Computed values

We ran r2SCAN on Ba2Mg5Sn3 in Ibam and found that its worst-axis ρ0λ is 80.8 ×10⁻¹⁶ Ω m².